[r2SCAN+rVV10] ordered Ba0.5Ca0.5S [R-3m]: second-order elastic constant C11 = 89.9 GPa, second-order elastic constant C12 = 29.6 GPa, second-order elastic constant C13 = 37.1 GPa, second-order elastic constant C33 = 92.4 GPa, second-order elastic constant C44 = 41.7 GPa, second-order elastic constant C14 = 10.9 GPa
[r2SCAN] V3SiS6 [P6_3/mcm]: second-order elastic constant C11 = 162 GPa, second-order elastic constant C12 = 25.9 GPa, second-order elastic constant C13 = 28.6 GPa, second-order elastic constant C33 = 133 GPa, second-order elastic constant C44 = 53.5 GPa
[r2SCAN+rVV10] BeS [P-3m1]: second-order elastic constant C11 = 172 GPa, second-order elastic constant C12 = 48.8 GPa, second-order elastic constant C13 = 6.0 GPa, second-order elastic constant C33 = 35.1 GPa, second-order elastic constant C44 = 6.0 GPa, second-order elastic constant C14 = 0.6 GPa
[r2SCAN] NbCoNi2 [Amm2]: second-order elastic constant C44 = 106 GPa, second-order elastic constant C55 = 86.5 GPa, second-order elastic constant C66 = 85.1 GPa